1. monoclinic Zr2HfC2 (C2/m, no. 12), spin-orbit: if heavy: Ziman's formula (on r²SCAN's electron-phonon coupling, with PBEsol's spin-orbit correction) rise of the phonon-limited resistivity with temperature at 300 K in r2SCAN, with any correction for spin-orbit coupling 0.451 % per K
2. AuCu3-type Tl3Y: Ziman's formula (on r²SCAN's electron-phonon coupling, with PBEsol's spin-orbit correction) rise of the phonon-limited resistivity with temperature at 300 K in r2SCAN, with any correction for spin-orbit coupling 0.339 % per K
3. tetragonal Ga3PtLa (I4mm, no. 107): Ziman's formula (on r²SCAN's electron-phonon coupling, with PBEsol's spin-orbit correction) rise of the phonon-limited resistivity with temperature at 300 K in r2SCAN, with any correction for spin-orbit coupling 0.350 % per K
4. Y3CBi (Cmmm): Ziman's formula (on r²SCAN's electron-phonon coupling, with PBEsol's spin-orbit correction) rise of the phonon-limited resistivity with temperature at 300 K in r2SCAN, with any correction for spin-orbit coupling 0.368 % per K
5. tetragonal Ir3MoHf4 (I4/mmm, no. 139): Ziman's formula (on r²SCAN's electron-phonon coupling, with PBEsol's spin-orbit correction) rise of the phonon-limited resistivity with temperature at 300 K in r2SCAN, with any correction for spin-orbit coupling 0.348 % per K
6. cubic Pd6HfLa (Fm-3m, no. 225), spin-orbit: if heavy: Ziman's formula (on r²SCAN's electron-phonon coupling, with PBEsol's spin-orbit correction) rise of the phonon-limited resistivity with temperature at 300 K in r2SCAN, with any correction for spin-orbit coupling 0.350 % per K
7. Sr2Ir2Sn (Immm), spin-orbit: if heavy: Ziman's formula (on r²SCAN's electron-phonon coupling, with PBEsol's spin-orbit correction) rise of the phonon-limited resistivity with temperature at 300 K in r2SCAN, with any correction for spin-orbit coupling 0.345 % per K
8. monoclinic Ta2Zr2C3 (C2/m, no. 12): Ziman's formula (on r²SCAN's electron-phonon coupling, with PBEsol's spin-orbit correction) rise of the phonon-limited resistivity with temperature at 300 K in r2SCAN, with any correction for spin-orbit coupling 0.449 % per K
9. W2C (Pbcn): Ziman's formula (on r²SCAN's electron-phonon coupling, with PBEsol's spin-orbit correction) rise of the phonon-limited resistivity with temperature at 300 K in r2SCAN, with any correction for spin-orbit coupling 0.380 % per K
10. hexagonal InPa (P-6m2, no. 187): Ziman's formula (on r²SCAN's electron-phonon coupling, with PBEsol's spin-orbit correction) rise of the phonon-limited resistivity with temperature at 300 K in r2SCAN, with any correction for spin-orbit coupling 0.346 % per K
11. hexagonal PtLi (P-6m2, no. 187): Ziman's formula (on r²SCAN's electron-phonon coupling, with PBEsol's spin-orbit correction) rise of the phonon-limited resistivity with temperature at 300 K in r2SCAN, with any correction for spin-orbit coupling 0.362 % per K
12. rhombohedral Sn4SbTe3 (R-3m, no. 166), spin-orbit: if heavy: Ziman's formula (on r²SCAN's electron-phonon coupling, with PBEsol's spin-orbit correction) rise of the phonon-limited resistivity with temperature at 300 K in r2SCAN, with any correction for spin-orbit coupling 0.339 % per K
13. tetragonal IrLaGeSi2 (I4mm, no. 107): Ziman's formula (on r²SCAN's electron-phonon coupling, with PBEsol's spin-orbit correction) rise of the phonon-limited resistivity with temperature at 300 K in r2SCAN, with any correction for spin-orbit coupling 0.377 % per K
14. hexagonal PtHf6Sb2 (P-62m, no. 189): Ziman's formula (on r²SCAN's electron-phonon coupling, with PBEsol's spin-orbit correction) rise of the phonon-limited resistivity with temperature at 300 K in r2SCAN, with any correction for spin-orbit coupling 0.347 % per K
15. rhombohedral ThY2 (R-3m, no. 166): Ziman's formula (on r²SCAN's electron-phonon coupling, with PBEsol's spin-orbit correction) rise of the phonon-limited resistivity with temperature at 300 K in r2SCAN, with any correction for spin-orbit coupling 0.345 % per K
16. TlZr3N2 (P63/mmc): Ziman's formula (on r²SCAN's electron-phonon coupling, with PBEsol's spin-orbit correction) rise of the phonon-limited resistivity with temperature at 300 K in r2SCAN, with any correction for spin-orbit coupling 0.399 % per K
17. hexagonal Sn4Rh6Ac (P-6m2, no. 187): Ziman's formula (on r²SCAN's electron-phonon coupling, with PBEsol's spin-orbit correction) rise of the phonon-limited resistivity with temperature at 300 K in r2SCAN, with any correction for spin-orbit coupling 0.351 % per K
18. monoclinic PdTe5 (P2/m, no. 10): Ziman's formula (on r²SCAN's electron-phonon coupling, with PBEsol's spin-orbit correction) rise of the phonon-limited resistivity with temperature at 300 K in r2SCAN, with any correction for spin-orbit coupling 0.342 % per K
19. AuGeTe (Pmn21): Ziman's formula (on r²SCAN's electron-phonon coupling, with PBEsol's spin-orbit correction) rise of the phonon-limited resistivity with temperature at 300 K in r2SCAN, with any correction for spin-orbit coupling 0.345 % per K
20. LiCaPb (P-6m2): Ziman's formula (on r²SCAN's electron-phonon coupling, with PBEsol's spin-orbit correction) rise of the phonon-limited resistivity with temperature at 300 K in r2SCAN, with any correction for spin-orbit coupling 0.356 % per K
21. tetragonal IrBaSi (P4/nmm, no. 129): Ziman's formula (on r²SCAN's electron-phonon coupling, with PBEsol's spin-orbit correction) rise of the phonon-limited resistivity with temperature at 300 K in r2SCAN, with any correction for spin-orbit coupling 0.362 % per K
22. rhombohedral Tl2Li5 (R-3m, no. 166): Ziman's formula (on r²SCAN's electron-phonon coupling, with PBEsol's spin-orbit correction) rise of the phonon-limited resistivity with temperature at 300 K in r2SCAN, with any correction for spin-orbit coupling 0.362 % per K
23. monoclinic Ti2Hf2C3 (C2/m, no. 12): Ziman's formula (on r²SCAN's electron-phonon coupling, with PBEsol's spin-orbit correction) rise of the phonon-limited resistivity with temperature at 300 K in r2SCAN, with any correction for spin-orbit coupling 0.478 % per K
24. TiW7 (Im-3m): Ziman's formula (on r²SCAN's electron-phonon coupling, with PBEsol's spin-orbit correction) rise of the phonon-limited resistivity with temperature at 300 K in r2SCAN, with any correction for spin-orbit coupling 0.375 % per K
25. Sc5TeSe5 (C2/m): Ziman's formula (on r²SCAN's electron-phonon coupling, with PBEsol's spin-orbit correction) rise of the phonon-limited resistivity with temperature at 300 K in r2SCAN, with any correction for spin-orbit coupling 0.363 % per K
26. orthorhombic LaGeBi (Cmcm, no. 63): Ziman's formula (on r²SCAN's electron-phonon coupling, with PBEsol's spin-orbit correction) rise of the phonon-limited resistivity with temperature at 300 K in r2SCAN, with any correction for spin-orbit coupling 0.346 % per K
27. hexagonal Hf3N (P6322, no. 182): Ziman's formula (on r²SCAN's electron-phonon coupling, with PBEsol's spin-orbit correction) rise of the phonon-limited resistivity with temperature at 300 K in r2SCAN, with any correction for spin-orbit coupling 0.366 % per K
28. rhombohedral AgSb3 (R-3m, no. 166): Ziman's formula (on r²SCAN's electron-phonon coupling, with PBEsol's spin-orbit correction) rise of the phonon-limited resistivity with temperature at 300 K in r2SCAN, with any correction for spin-orbit coupling 0.340 % per K
29. trigonal Zr4BaTe8 (P-3m1, no. 164), spin-orbit: if heavy: Ziman's formula (on r²SCAN's electron-phonon coupling, with PBEsol's spin-orbit correction) rise of the phonon-limited resistivity with temperature at 300 K in r2SCAN, with any correction for spin-orbit coupling 0.342 % per K
30. kotulskite (PdTe) (P63/mmc): Ziman's formula (on r²SCAN's electron-phonon coupling, with PBEsol's spin-orbit correction) rise of the phonon-limited resistivity with temperature at 300 K in r2SCAN, with any correction for spin-orbit coupling 0.343 % per K
31. orthorhombic GaZrHf2N (Cmcm, no. 63): Ziman's formula (on r²SCAN's electron-phonon coupling, with PBEsol's spin-orbit correction) rise of the phonon-limited resistivity with temperature at 300 K in r2SCAN, with any correction for spin-orbit coupling 0.377 % per K
32. monoclinic Hf2Y2N3 (C2/m, no. 12): Ziman's formula (on r²SCAN's electron-phonon coupling, with PBEsol's spin-orbit correction) rise of the phonon-limited resistivity with temperature at 300 K in r2SCAN, with any correction for spin-orbit coupling 0.419 % per K